We ran transition-state theory on optB88-vdW//r2SCAN+rVV10 (no better than guessing on published processes) on the initial uptake of HfCl4 after the inhibitor thiophene (100 Pa; a layer with a one-molecule gap in each cell wherever it stays) on bare W(110) versus amorphous SiO2 with 4.1 OH per nm² (precursor at 10 Pa) (remark: r2SCAN+rVV10 missed its lab check on sticking probabilities; first steps on ideal surfaces, not a film's selectivity; one patch of a glass that a learned potential made; the slab has a lower form; this approach missed its lab check on selectivity; uptake on W(110) may be too high) and found that its log10 of the uptake rate ratio of W(110) to SiO2 at 150 °C is 0.0 and its log10 of the uptake rate ratio of W(110) to SiO2 at 250 °C is 0.0.